First-principles data

## In2Ga3PAs4 (space group Cm, #8), Al dopant on an In site (AlIn) (next to 3 As and 1 P), 1 in 6
r2SCAN meta-GGA results
substitution energy: -0.6 eV

## pyrite-type PbO2 (space group Pa-3), (110) surface, 5.7 Å film
r2SCAN meta-GGA results
E_surf: 1.1 J m⁻²

## AgInGeO4 (space group I-4, #82), neutral Ag-on-Ge antisite defect (AgGe), 28-atom cell
r2SCAN meta-GGA results
average nearest-neighbor outward relaxation at the defect site: 0.047 Å
largest displacement magnitude among host-lattice atoms: 0.847 Å

## TiTaNbRh(110) slab (space group P4mm, #99), 4.5 Å film
GGA-PBEsol results
work function φ: 4.3 eV

## tetratantalum hafnium pentacarbide(110) slab (space group I4/mmm, #139), 8.9 Å film
GAM results
theoretical energy band gap: 0.0 eV

## Ir3Si (space group I4/mcm), Ge substituting for Si, 25% Ge
optPBE-vdW results
near-Fermi-level density of states (DOS, window half-width ≈ 0.4 eV): 0.657 states/eV per atom

## Ba2SiO2S2 (space group P2_1/m, #11), As dopant on a S site (AsS) (5-fold site), 1 in 8
PBEsol+D3(BJ) results
total spin magnetic moment of the cell: 1 μ_B
largest atomic spin magnetic moment: 0.702 μ_B

## PdRuF6 (space group R-3), (10-10) surface, 5.8 Å film
r2SCAN meta-GGA results
ionization potential (IP): 7.1 eV

## Ga5Al3N6As2 (space group P3m1, #156), neutral As-on-Ga antisite defect (AsGa) (site 5 of 5), 48-atom cell
HSE06 hybrid DFT results
near-Fermi-level density of states (DOS, window half-width ≈ 0.4 eV): 0.057 states/eV per atom

## Mg3HfCo8 (space group P3m1, #156), neutral vacant Co site (VCo) (site 1 of 4), 36-atom cell
PBEsol+DMFT results
maximum long-time d-shell magnetic moment in the paramagnetic phase: 0.555 μ_B
largest instantaneous d-electron local moment: 1.496 μ_B

## Al3NP2 (space group Imm2, #44), O dopant on a N site (ON), 1 in 9
r²SCAN+D3(BJ) results
substitution energy: -1.7 eV

## MnBiVO5 (space group P-1, #2), Sn dopant on a vanadium site (Sn_V), 1 in 4
r2SCAN meta-GGA results
total spin magnetic moment of the cell: 1 μ_B
largest atomic spin magnetic moment: 4.237 μ_B